Relaxed structures from a DFT study of an extra S atom in amorphous Ti35Al15N50

They can include metastable forms, forms that only their symmetry keeps from distorting, and reference structures, such as a clean host or a free molecule. Many lattices were held, and may come from another functional. Learned potentials proposed many of the starting structures, and made any amorphous part.

A cell of the glass with one added S atom (18 Al, 60 N, 1 S and 42 Ti atoms), relaxed in r2SCAN:
121
Lattice="10.8903 0.0109 0.2212 0.0112 11.0029 0.2859 0.2182 0.2898 10.8402" pbc="T T T"
N 3.036 0.128 0.405
N 10.135 4.022 0.37
Ti 8.298 3.275 0.502
Ti 1.436 7.688 0.485
Ti 4.463 9.872 0.615
Ti 5.082 2.206 0.673
Ti 7.181 6.799 0.687
N 4.406 4.403 0.771
N 0.389 6.222 0.801
N 0.315 9.454 0.822
Ti 4.314 6.583 1.139
N 6.903 8.834 1.216
Ti 10.23 0.165 1.34
N 1.79 3.749 1.294
Ti 7.373 0.618 1.663
N 6.772 2.578 1.748
Ti 8.883 8.85 1.663
Ti 0.13 2.837 1.752
N 7.881 5.042 1.871
Ti 9.736 5.426 1.924
N 4.121 8.485 1.97
Al 2.508 0.676 2.139
N 9.185 1.834 2.064
Ti 6.003 4.528 2.093
N 3.937 1.833 2.363
Ti 3.41 3.776 2.479
Ti 1.411 5.602 2.459
N 5.872 6.568 2.512
Al 5.886 8.479 2.731
N 0.818 1.178 2.946
N 9.304 7.295 2.88
N 1.437 7.495 3.029
N 8.713 10.366 2.976
Ti 8.311 3.27 3.245
Al 2.905 8.535 3.343
Ti 5.667 2.205 3.396
N 10.578 4.26 3.363
N 6.092 10.999 3.459
Ti 7.63 6.467 3.558
Ti 9.727 0.686 3.801
N 2.843 10.346 3.808
N 5.004 4.036 3.873
N 2.546 4.93 3.929
Al 10.686 7.974 4.024
Ti 4.67 5.983 4.105
Al 4.467 11.077 4.339
N 6.89 8.36 4.359
Al 7.446 10.107 4.387
N 8.175 4.964 4.603
N 7.271 2.282 4.694
Ti 0.432 2.683 4.67
N 10.692 9.69 4.737
Al 1.266 10.794 4.769
N 3.524 7.621 4.916
Al 9.946 5.078 4.965
Ti 1.93 6.343 5.102
Ti 6.529 4.113 5.316
Ti 3.419 3.825 5.415
N 10.769 6.675 5.428
N 5.916 6.056 5.749
N 10.581 0.987 5.781
Ti 6 1.322 5.942
N 1.996 2.513 5.872
N 8.077 10.805 6.033
Ti 8.757 2.208 6.051
Al 6.645 7.78 6.087
N 10.294 3.788 6.238
Ti 3.493 9.136 6.244
N 4.745 10.693 6.197
Al 9.842 10.145 6.299
N 2.026 10.553 6.55
Ti 3.448 1.232 6.623
N 4.835 2.921 6.575
N 2.667 5.267 6.764
Ti 4.179 6.532 6.753
N 7.69 3.793 7.072
Al 9.995 7.018 7.057
Ti 0.963 1.131 7.207
Ti 1.124 4.047 7.191
N 8.066 7.152 7.219
N 5.252 8.311 7.25
Ti 6.849 5.549 7.503
Al 7.857 0.222 7.621
N 2.677 7.916 7.552
N 10.11 8.848 7.632
N 5.985 0.851 7.931
Ti 1.145 9.235 7.903
Al 5.572 9.985 8.019
Ti 3.953 3.92 8.152
Ti 9.458 4.008 8.174
N 10.742 5.731 8.298
Ti 6.859 2.583 8.449
N 5.001 5.59 8.397
N 2.77 1.304 8.489
N 10.97 2.764 8.551
Ti 1.88 6.469 8.591
Al 8.43 8.347 8.606
N 7.312 9.73 8.83
N 0.346 10.845 8.864
N 2.225 4.385 9.244
Ti 4.512 7.742 9.204
Ti 4.543 1.069 9.361
Ti 9.856 1.328 9.48
N 5.205 3.082 9.541
N 0.785 7.949 9.457
N 8.414 2.639 9.604
N 4.505 9.746 9.597
S 7.929 5.358 9.703
Ti 1.758 0.413 10.005
Al 0.816 3.409 9.977
Al 5.654 5.027 10.051
Ti 10.333 6.455 10.229
Ti 10.459 9.443 10.213
N 3.098 6.9 10.302
N 9.017 7.985 10.428
N 5.798 7.122 10.475
Al 7.336 10.302 10.593
N 0.621 1.73 10.793
Al 2.844 5.073 10.868
N 6.085 0.614 10.951
N 9.032 10.936 11.091

A cell of the glass after its guest was taken out (18 Al, 60 N and 42 Ti atoms), relaxed in r2SCAN:
120
Lattice="10.8903 0.0109 0.2212 0.0112 11.0029 0.2859 0.2182 0.2898 10.8402" pbc="T T T"
N 5.843 0.311 0.136
Ti 8.108 3.649 0.278
N 2.975 0.089 0.407
Ti 1.416 7.692 0.469
Ti 7.21 6.714 0.625
Ti 4.427 9.873 0.629
Ti 5.115 2.214 0.663
N 4.389 4.407 0.774
N 0.427 6.196 0.783
N 0.256 9.441 0.807
Ti 4.303 6.578 1.122
N 6.961 8.775 1.215
N 1.772 3.733 1.28
Ti 10.217 0.167 1.374
Ti 7.434 0.661 1.667
N 6.825 2.607 1.671
Ti 8.909 8.854 1.673
Ti 0.109 2.815 1.759
N 7.9 5.056 1.916
Ti 9.757 5.444 1.907
N 4.146 8.478 1.975
Al 2.498 0.674 2.14
Ti 6.004 4.515 2.067
N 9.214 1.804 2.182
N 3.959 1.802 2.367
Ti 3.406 3.758 2.468
Ti 1.425 5.598 2.458
N 5.865 6.53 2.502
Al 5.911 8.416 2.7
N 9.328 7.296 2.875
N 0.836 1.19 2.984
N 1.442 7.49 3.036
N 8.734 10.352 2.986
Ti 8.344 3.312 3.222
Al 2.919 8.518 3.343
Ti 5.693 2.242 3.372
N 10.573 4.265 3.356
Ti 7.653 6.428 3.522
N 6.143 11.066 3.502
N 2.845 10.332 3.797
Ti 9.713 0.694 3.862
N 5.007 4.038 3.87
N 2.537 4.892 3.942
Al 10.695 7.979 4.037
Ti 4.67 5.967 4.113
N 6.883 8.333 4.349
Al 4.462 11.108 4.278
Al 7.455 10.078 4.378
N 8.185 4.974 4.612
N 7.353 2.306 4.653
Ti 0.476 2.68 4.689
N 10.695 9.694 4.766
Al 1.279 10.791 4.778
N 3.524 7.599 4.922
Al 9.961 5.081 4.965
Ti 1.93 6.329 5.105
Ti 6.538 4.097 5.337
Ti 3.442 3.811 5.428
N 10.769 6.681 5.442
N 10.584 0.998 5.813
Ti 6.077 1.248 5.848
N 5.913 6.02 5.798
N 2.028 2.504 5.923
N 8.069 10.8 6.038
Ti 8.78 2.244 6.071
Al 6.645 7.754 6.081
N 4.754 10.684 6.131
N 10.326 3.797 6.237
Ti 3.502 9.146 6.228
Al 9.839 10.154 6.329
N 4.887 2.941 6.57
N 2.045 10.556 6.556
Ti 3.554 1.214 6.659
N 2.676 5.266 6.77
Ti 4.172 6.535 6.763
N 7.711 3.852 7.081
Al 9.994 7.022 7.072
Ti 0.991 1.132 7.228
Ti 1.139 4.048 7.206
N 5.264 8.311 7.245
N 8.056 7.121 7.261
Al 7.817 0.257 7.63
Ti 6.83 5.565 7.557
N 2.682 7.926 7.553
N 10.092 8.849 7.653
N 5.882 0.846 7.874
Ti 1.143 9.25 7.905
Al 5.576 9.963 8.043
Ti 3.959 3.921 8.174
Ti 9.447 4.039 8.188
N 10.723 5.733 8.306
Ti 6.803 2.624 8.411
N 5.005 5.57 8.443
N 2.732 1.264 8.5
N 10.946 2.777 8.555
Ti 1.882 6.495 8.597
Al 8.402 8.342 8.612
N 7.317 9.755 8.85
N 0.28 10.869 8.861
N 2.205 4.388 9.237
Ti 4.53 7.703 9.214
Ti 4.497 1.035 9.348
Ti 9.802 1.384 9.49
N 8.386 2.788 9.535
N 0.787 7.961 9.454
N 5.108 3.003 9.556
N 4.522 9.712 9.621
Ti 1.692 0.412 10.017
Al 0.787 3.434 9.99
Al 5.779 4.997 10.09
Ti 10.318 6.392 10.211
Ti 10.419 9.428 10.176
N 3.106 6.9 10.309
N 5.861 7.042 10.432
N 8.99 7.881 10.381
Al 7.318 10.299 10.625
N 0.572 1.751 10.809
Al 2.848 5.061 10.857
N 10.274 4.368 11.14
N 8.991 11.001 11.121

A cell of the glass after its guest was taken out (18 Al, 60 N and 42 Ti atoms), relaxed in r2SCAN:
120
Lattice="10.8903 0.0109 0.2212 0.0112 11.0029 0.2859 0.2182 0.2898 10.8402" pbc="T T T"
Ti 5.049 9.17 0.376
Ti 5.305 2.273 0.666
Ti 7.156 6.953 0.663
Ti 1.26 7.59 0.743
N 4.528 4.481 0.809
N 0.081 6.218 1.016
N 2.115 10.687 1.003
Ti 4.394 6.576 1.204
N 1.808 3.853 1.344
N 6.937 8.958 1.258
Ti 10.868 0.069 1.351
N 10.75 9.085 1.359
Ti 7.6 0.635 1.696
N 6.963 2.601 1.735
Ti 10.919 2.875 1.801
Ti 8.866 8.928 1.933
N 9.422 1.574 2.049
N 4.235 8.564 2.025
N 3.994 1.832 2.112
Ti 9.389 5.371 2.101
Al 2.607 0.589 2.226
Ti 6.356 4.569 2.194
Ti 3.524 3.796 2.43
Ti 1.251 5.404 2.509
N 5.957 6.56 2.527
Al 5.886 9.038 2.883
N 0.962 1.174 3.04
N 9.125 7.335 3.038
N 1.457 7.453 3.012
Ti 8.415 2.898 3.204
N 8.585 10.302 3.208
Ti 5.675 2.129 3.344
N 10.57 4.162 3.357
Al 2.947 8.501 3.356
N 6.014 10.912 3.467
Ti 9.884 0.518 3.702
N 5.083 3.985 3.828
Ti 7.39 6.742 3.808
N 8.046 4.858 3.883
N 2.655 4.964 3.878
Al 10.694 7.924 4.014
N 2.935 10.289 3.96
Ti 4.611 5.952 4.085
N 6.744 8.526 4.515
Al 4.498 11.078 4.54
Ti 0.421 2.653 4.554
Al 7.362 10.259 4.607
N 7.185 2.203 4.716
N 10.769 9.631 4.754
Al 1.335 10.749 4.826
Al 9.796 5.011 4.862
N 3.516 7.575 4.973
Ti 1.913 6.292 5.092
Ti 6.622 4.156 5.17
Ti 3.385 3.792 5.441
N 10.682 6.583 5.394
N 10.523 0.936 5.739
N 6.034 6.066 5.665
Ti 8.762 2.147 5.968
N 1.91 2.496 5.952
Ti 5.904 1.469 6.07
N 10.195 3.764 6.164
Al 6.594 7.81 6.191
N 8.078 10.766 6.208
Ti 3.47 9.112 6.306
Al 9.838 10.081 6.287
N 4.731 10.718 6.365
N 4.804 2.978 6.615
N 1.983 10.569 6.65
Ti 3.314 1.239 6.75
N 2.65 5.246 6.769
Ti 4.186 6.488 6.792
N 7.685 3.867 6.935
Ti 0.727 1.12 7.086
Ti 1.039 4.063 7.079
Al 9.99 6.99 7.064
N 8.057 7.174 7.246
N 5.222 8.295 7.324
Ti 6.911 5.561 7.639
N 2.651 7.883 7.631
N 10.139 8.836 7.65
Al 7.931 0.263 7.708
N 6.134 0.915 7.982
Ti 1.138 9.216 7.998
Al 5.6 10.007 7.996
Ti 9.409 4.029 8.121
Ti 3.929 3.856 8.248
N 10.679 5.724 8.34
Ti 6.901 2.744 8.439
N 10.958 2.789 8.484
N 5.017 5.58 8.467
N 3.14 1.605 8.629
Al 8.431 8.375 8.609
Ti 1.82 6.465 8.713
N 7.329 9.773 8.925
N 0.486 10.838 9.023
Ti 4.316 7.855 9.234
N 2.229 4.428 9.269
Ti 4.868 0.953 9.414
N 7.655 5.087 9.443
N 8.459 2.606 9.542
N 4.396 9.934 9.489
Ti 9.931 1.369 9.584
N 5.291 3.077 9.588
N 0.751 7.945 9.59
Ti 1.922 0.654 9.901
Al 0.733 3.546 9.868
Al 5.837 5.022 10.079
Ti 10.248 6.424 10.322
Ti 10.426 9.403 10.331
N 8.946 7.936 10.367
N 3.027 6.877 10.463
N 5.754 7.474 10.512
Al 7.57 10.467 10.632
N 0.65 1.896 10.703
Al 2.945 5.033 10.87
N 6.144 0.597 10.965
Ti 8.309 3.988 10.99
N 10.23 4.387 11.137
N 9.2 11.033 11.249

A cell of the glass with one added S atom (18 Al, 60 N, 1 S and 42 Ti atoms), relaxed in r2SCAN:
121
Lattice="10.8903 0.0109 0.2212 0.0112 11.0029 0.2859 0.2182 0.2898 10.8402" pbc="T T T"
N 3.355 0.54 0.449
Ti 5.004 2.067 0.725
Ti 7.227 6.793 0.696
Ti 1.487 7.318 0.663
Ti 4.503 9.93 0.686
N 4.529 4.408 0.888
N 0.107 6.158 1.058
Ti 4.44 6.548 1.223
S 1.043 9.568 1.165
N 6.864 8.853 1.252
Ti 10.293 0.232 1.42
N 1.813 3.774 1.41
Ti 7.422 0.616 1.668
N 6.805 2.599 1.712
Ti 0.036 2.834 1.657
Ti 8.789 8.842 1.739
N 4.12 8.484 2.031
N 9.221 1.703 2.09
Ti 9.394 5.361 2.138
Al 2.511 0.744 2.209
Ti 6.401 4.567 2.302
N 3.917 1.875 2.635
Ti 3.549 3.852 2.56
Ti 1.25 5.368 2.58
N 5.99 6.605 2.604
Al 5.858 8.607 2.804
N 0.789 1.213 2.862
N 9.163 7.346 3.007
N 8.712 10.326 3.018
N 1.401 7.379 3.175
Ti 8.375 2.953 3.279
Ti 5.704 2.188 3.416
N 10.548 4.166 3.4
Al 2.857 8.507 3.391
N 6.045 10.943 3.396
Ti 9.806 0.565 3.839
N 5.116 4.054 3.934
Ti 7.488 6.728 3.872
N 2.827 10.352 3.868
N 8.065 4.862 4.005
N 2.65 4.967 3.959
Al 10.629 7.921 4.128
Ti 4.658 5.999 4.173
Al 7.419 10.19 4.427
Al 4.468 11.092 4.383
N 6.761 8.502 4.519
Ti 0.491 2.687 4.589
N 7.241 2.236 4.772
N 10.678 9.628 4.887
Al 1.269 10.718 4.888
Al 9.796 4.973 4.951
N 3.524 7.607 4.992
Ti 1.908 6.314 5.132
Ti 6.622 4.128 5.324
Ti 3.478 3.828 5.498
N 10.645 6.553 5.466
N 10.756 0.986 5.613
N 6.094 6.087 5.725
N 1.992 2.49 5.892
N 8.076 10.819 6.033
Ti 5.985 1.367 6.052
Ti 8.874 2.094 6.07
N 10.282 3.724 6.227
Al 6.641 7.836 6.242
Ti 3.512 9.12 6.339
N 4.72 10.732 6.269
Al 9.857 10.219 6.505
Ti 3.35 1.195 6.658
N 4.88 2.912 6.665
N 2.001 10.515 6.681
N 2.68 5.245 6.827
Ti 4.215 6.504 6.81
N 7.758 3.848 7.012
Al 10.016 6.958 7.143
Ti 0.714 1.075 7.229
Ti 1.116 4.003 7.157
N 8.091 7.163 7.328
N 5.233 8.327 7.354
N 9.568 0.659 7.704
Ti 6.995 5.554 7.734
N 2.705 7.849 7.66
N 10.192 8.783 7.75
Al 7.857 11.145 7.896
N 6.133 0.86 8.023
Ti 1.183 9.159 8.038
Al 5.571 9.989 8.143
Ti 3.986 3.95 8.2
Ti 9.437 3.967 8.223
N 10.715 5.67 8.397
N 2.898 1.412 8.498
Ti 6.85 2.728 8.475
N 5.087 5.6 8.454
N 11.019 2.768 8.574
Ti 1.884 6.384 8.684
Al 8.514 8.348 8.701
N 7.34 9.693 8.875
N 0.671 10.752 9.121
N 2.276 4.365 9.316
Ti 4.507 7.679 9.274
Ti 4.666 1.163 9.37
N 8.46 2.524 9.538
N 7.666 4.987 9.526
Ti 9.942 1.261 9.552
N 5.242 3.093 9.632
N 0.827 7.82 9.619
N 4.511 9.742 9.712
Al 0.792 3.476 9.948
Ti 1.935 0.587 10.086
Al 5.838 5.045 10.154
Ti 10.293 6.353 10.373
N 3.16 6.774 10.437
Ti 10.593 9.333 10.426
N 5.871 7.069 10.514
N 9.017 7.916 10.487
Al 7.394 10.282 10.621
N 0.655 1.812 10.796
Al 2.983 4.936 10.936
N 6.179 0.603 10.958
Ti 8.322 3.859 11.075
N 10.235 4.33 11.143
N 9.118 10.87 11.121

A cell of the glass with one added S atom (18 Al, 60 N, 1 S and 42 Ti atoms), relaxed in r2SCAN:
121
Lattice="10.9604 0.0214 -0.0928 0.0251 11.1713 -0.1283 -0.0965 -0.1298 11.0848" pbc="T T T"
Al 9.246 9.891 -0.013
Ti 7.49 6.119 0.117
Ti 4.429 10.97 0.103
N 6.268 4.149 0.241
N 3.41 3.428 0.262
N 5.907 9.6 0.319
Ti 7.178 0.341 0.633
Al 10.641 5.194 0.745
N 0.094 9.658 0.711
Ti 2.179 1.886 0.771
Ti 4.445 7.912 0.801
N 0.12 1.463 1.005
N 3.324 6.081 1.087
N 0.557 6.84 1.247
N 5.429 1.223 1.331
Ti 2.033 9.587 1.309
N 2.842 0.162 1.428
N 8.176 2.144 1.359
Ti 7.238 8.659 1.541
N 8.647 6.89 1.689
N 8.646 10.408 1.756
Al 9.89 2.536 1.917
Ti 10.156 8.087 1.947
Ti 10.637 11.154 1.92
Ti 6.471 2.893 2.143
Ti 3.168 4.204 2.093
N 5.931 7.226 2.096
N 10.427 4.228 2.283
Ti 2.115 6.887 2.44
N 3.411 8.584 2.444
N 2.002 2.651 2.676
Al 9.073 5.419 2.899
N 4.798 3.919 2.978
Al 5.356 0.4 3.061
N 7.507 4.476 3.102
Ti 5.843 5.576 3.123
Ti 8.136 0.739 3.21
Al 2.381 0.867 3.166
N 6.194 9.864 3.165
N 1.103 10.63 3.331
N 9.913 1.411 3.439
Al 0.859 3.841 3.603
N 1.99 5.332 3.645
Ti 4.963 8.331 3.658
N 6.553 1.758 3.874
N 9.479 8.617 3.906
Ti 2.29 9.14 4.001
N 3.928 0.877 4.173
Al 7.682 9.357 4.207
N 10 5.878 4.462
N 4.704 6.464 4.521
Al 10.718 9.885 4.534
Ti 4.889 2.811 4.609
Ti 0.691 6.915 4.736
N 8.175 10.959 4.888
Ti 7.437 3.919 4.955
Al 3.209 5.499 5.056
Al 10.233 1.737 5.241
N 0.522 3.17 5.322
N 3.834 9.185 5.27
Ti 8.884 7.303 5.487
N 6.899 8.169 5.457
N 1.044 8.811 5.557
Al 3.859 11.05 5.59
Ti 6.744 0.939 5.798
N 3.605 3.779 5.755
Ti 6.151 6.336 5.825
N 8.941 2.891 5.937
N 10.559 0.023 6.08
Ti 9.91 4.674 6.061
Ti 2.099 2.594 6.232
N 7.997 5.543 6.213
N 6.22 2.908 6.286
N 2.196 6.456 6.356
N 5.424 11.043 6.513
Al 2.9 8.188 6.564
Ti 8.851 10.418 6.646
N 2.444 0.619 6.744
Al 1.164 10.436 6.766
N 9.518 8.465 6.909
Ti 5.82 9.152 6.867
Ti 0.324 7.539 7.326
Ti 4.865 3.647 7.403
N 7.732 0.79 7.485
Ti 7.913 2.698 7.521
N 5.556 5.483 7.549
N -0.043 5.442 7.598
Al 1.832 5.172 7.683
N 2.023 3.289 7.902
N 4.345 8.144 7.858
N 1.714 9.137 7.99
Al 7.379 5.365 8.078
N 7.142 9.579 8.25
Ti 5.793 0.418 8.628
Ti 3.019 1.112 8.64
N 4.613 2.185 8.718
Al 4.522 6.505 8.66
Ti 9.08 8.367 8.781
Al 3.279 9.143 9.016
S 9.67 2.37 9.174
N 3.014 5.506 9.209
N 10.009 10.183 9.233
N 4.1 10.751 9.223
Ti 8.345 0.194 9.264
Ti 9.944 5.591 9.261
N 7.96 6.73 9.277
N 10.837 7.353 9.374
Ti 2.045 3.65 9.841
N 1.646 1.514 9.906
Ti 6.569 8.388 9.894
Ti 0.679 9.004 9.883
N 6.842 1.396 10.027
Ti -0.027 0.695 10.282
N 5.409 6.744 10.311
N 0.632 4.72 10.437
N 2.603 8.482 10.635
Ti 5.103 2.306 10.705
Ti 1.683 6.506 10.691
Ti 7.836 3.046 10.765
N 8.938 4.785 10.89
Ti 4.388 5.055 10.895

A cell of the glass after its guest was taken out (18 Al, 60 N and 42 Ti atoms), relaxed in r2SCAN:
120
Lattice="10.9604 0.0214 -0.0928 0.0251 11.1713 -0.1283 -0.0965 -0.1298 11.0848" pbc="T T T"
Al 9.243 9.857 0.014
Ti 7.489 6.084 0.135
Ti 4.411 10.987 0.112
N 3.376 3.412 0.225
N 6.281 4.113 0.224
N 5.895 9.604 0.331
Ti 7.174 0.334 0.658
Ti 2.091 1.874 0.696
Al 10.63 5.182 0.749
Ti 4.451 7.903 0.803
N 0.04 9.533 0.772
N 0.032 1.461 0.928
N 3.334 6.065 1.089
N 5.417 1.228 1.343
N 8.154 2.135 1.348
N 0.585 6.793 1.263
Ti 2.011 9.572 1.314
N 2.784 0.167 1.374
Ti 7.216 8.655 1.561
N 8.681 6.845 1.673
N 8.648 10.414 1.763
Al 9.863 2.539 1.905
Ti 10.632 11.154 1.882
Ti 10.189 8.041 1.974
Ti 6.472 2.88 2.142
Ti 3.176 4.18 2.07
N 5.948 7.199 2.087
N 10.419 4.218 2.285
Ti 2.136 6.868 2.443
N 3.424 8.588 2.436
N 1.968 2.636 2.611
Al 9.082 5.4 2.922
N 4.801 3.905 2.983
Al 5.378 0.401 3.082
Al 2.387 0.872 3.122
N 7.516 4.462 3.133
Ti 5.856 5.556 3.142
Ti 8.156 0.725 3.222
N 6.214 9.855 3.179
N 1.105 10.623 3.295
N 9.919 1.422 3.429
Al 0.861 3.832 3.58
N 2.004 5.312 3.63
Ti 4.975 8.319 3.662
N 6.578 1.751 3.898
N 9.517 8.595 3.921
Ti 2.32 9.155 3.994
N 3.922 0.879 4.152
Al 7.706 9.341 4.224
N 10.006 5.865 4.484
N 4.717 6.466 4.529
Al 10.748 9.899 4.507
Ti 4.93 2.818 4.633
Ti 0.681 6.943 4.731
N 8.224 10.94 4.891
Ti 7.46 3.9 4.991
Al 3.214 5.505 5.042
Al 10.25 1.753 5.237
N 0.539 3.173 5.304
N 3.864 9.206 5.278
Ti 8.902 7.289 5.507
N 6.92 8.155 5.467
N 1.071 8.831 5.551
Al 3.891 11.074 5.588
N 3.633 3.79 5.743
Ti 6.819 0.946 5.82
Ti 6.163 6.322 5.839
N 8.978 2.875 6.033
N 10.609 0.042 6.052
Ti 9.924 4.666 6.091
Ti 2.122 2.616 6.207
N 8.011 5.535 6.236
N 2.207 6.473 6.339
N 6.253 2.887 6.353
N 5.469 11.07 6.508
Al 2.913 8.2 6.555
Ti 8.935 10.441 6.647
N 2.471 0.646 6.741
Al 1.203 10.451 6.739
N 9.524 8.476 6.921
Ti 5.821 9.147 6.863
Ti 0.337 7.573 7.327
Ti 4.858 3.656 7.413
N 7.88 0.782 7.506
Ti 7.913 2.669 7.611
N -0.027 5.483 7.602
N 5.573 5.484 7.571
Al 1.846 5.208 7.67
N 2.055 3.329 7.873
N 4.338 8.154 7.864
N 1.716 9.165 7.986
Al 7.401 5.346 8.097
N 7.095 9.583 8.276
Ti 5.663 0.442 8.622
Ti 2.93 1.161 8.652
N 4.564 2.184 8.717
Al 4.534 6.518 8.668
Ti 9.095 8.363 8.796
Al 3.269 9.149 9.019
N 3.008 5.541 9.211
N 9.987 10.227 9.25
N 4.03 10.784 9.237
Ti 8.183 0.01 9.278
Ti 9.952 5.606 9.27
N 7.989 6.708 9.307
N 10.868 7.391 9.399
N 1.452 1.643 9.82
Ti 2.017 3.69 9.821
Ti 6.59 8.368 9.923
Ti 0.666 9.076 9.879
N 6.816 1.364 9.984
Ti 10.715 0.882 10.082
N 5.421 6.732 10.321
N 0.598 4.735 10.415
N 2.586 8.496 10.638
Ti 5.086 2.305 10.709
Ti 7.853 3.039 10.734
Ti 1.661 6.544 10.663
N 8.955 4.699 10.859
Ti 4.383 5.047 10.889

A cell of the glass after its guest was taken out (18 Al, 60 N and 42 Ti atoms), relaxed in r2SCAN:
120
Lattice="10.9604 0.0214 -0.0928 0.0251 11.1713 -0.1283 -0.0965 -0.1298 11.0848" pbc="T T T"
Al 9.096 9.339 -0.017
N 3.273 3.559 0.246
Ti 4.251 11.048 0.226
Al 10.309 4.792 0.448
Ti 6.992 0.422 0.516
N 10.955 9.316 0.475
N 10.858 1.244 0.604
N 6.092 4.057 0.585
N 5.761 9.763 0.607
Ti 1.967 1.853 0.655
N 9.134 6.121 1.121
Ti 4.783 7.845 1.058
N 2.542 0.072 1.276
N 8.546 10.612 1.314
Ti 1.936 9.347 1.367
N 5.236 1.253 1.49
N 7.976 2.054 1.463
N 3.985 5.95 1.506
Ti 10.556 10.919 1.675
Al 9.805 2.295 1.764
Ti 7.159 9.17 1.812
N 0.999 7.344 1.852
N 10.403 3.963 2.172
Ti 3.213 4.088 2.177
N 6.37 7.391 2.226
Ti 10.019 7.631 2.168
Ti 6.295 2.859 2.309
N 1.922 2.489 2.543
N 3.563 8.635 2.529
Ti 2.622 6.816 2.622
Al 9.043 5.13 2.742
Ti 5.722 5.602 2.752
Ti 8.048 0.644 3.133
Al 2.291 0.729 3.08
Al 5.286 0.427 3.232
N 7.381 4.486 3.211
N 1.095 10.399 3.167
N 9.893 1.166 3.295
N 4.653 3.779 3.34
N 6.358 10.062 3.439
Al 0.83 3.656 3.499
N 9.277 8.962 3.511
N 2.027 5.137 3.667
N 9.973 6.338 3.835
Ti 5.137 8.353 3.875
N 6.507 1.722 4.063
Ti 2.391 9.102 4.117
N 3.758 0.762 4.221
N 4.809 6.38 4.365
Al 10.739 9.86 4.384
Al 7.793 9.421 4.554
Ti 0.838 6.531 4.82
Ti 4.787 2.716 4.948
Ti 7.396 3.632 4.996
Al 3.397 5.311 4.964
Al 10.172 1.569 5.093
N 0.426 3.041 5.239
N 0.855 8.44 5.157
N 8.343 10.972 5.3
Ti 8.989 7.045 5.431
N 3.888 9.234 5.439
N 6.91 8.06 5.473
Ti 6.271 6.208 5.721
Al 3.755 -0.018 5.899
N 10.891 -0.002 5.868
Ti 6.905 0.969 5.904
N 8.103 5.323 5.926
N 8.781 2.505 5.967
N 3.465 3.83 6.22
Ti 9.915 4.334 6.211
N 2.526 6.448 6.222
N 6.204 2.822 6.543
N 10.636 6.194 6.474
Ti 1.77 2.792 6.593
N 5.417 -0.011 6.697
Al 3.084 8.117 6.684
N 9.336 8.632 6.717
Ti 5.734 9.173 6.795
N 2.48 0.9 7.008
Ti 9.424 10.682 6.979
Ti 0.207 7.988 7.101
Al 1.163 10.808 7.195
Al 2.566 5.156 7.458
N 5.878 5.623 7.492
N 1.864 9.126 7.713
Ti 8.052 2.451 7.843
Ti 5.015 3.71 7.755
N 1.067 4.126 7.859
Al 7.656 5.092 7.95
N 4.45 8.154 8.047
N 6.975 9.655 8.237
N 9.395 1.158 8.405
Ti 10.476 5.687 8.602
Ti 8.704 8.25 8.595
Ti 5.534 0.517 8.66
Al 4.88 6.512 8.724
N 4.337 2.225 8.86
Ti 2.848 1.026 9.001
N 3.563 5.182 9.033
N 10.895 7.598 8.972
N 8.524 6.258 9.113
Al 3.145 9.065 9.072
Ti 7.99 -0.076 9.25
N 9.511 9.897 9.328
N 4.117 10.586 9.353
Ti 0.46 9.46 9.505
N 1.385 2.148 9.793
Ti 1.963 4.052 9.824
Ti 5.938 8.965 9.834
N 6.789 1.594 9.871
Ti 10.453 1.854 9.865
N 9.434 3.384 10.407
N 5.615 6.899 10.398
N 0.627 5.262 10.518
N 2.261 8.468 10.556
Ti 4.845 2.306 10.839
Ti 7.581 3.001 10.899
Ti 7.727 6.775 10.898
Ti 0.752 7.255 10.884
Ti 4.563 5.044 10.97
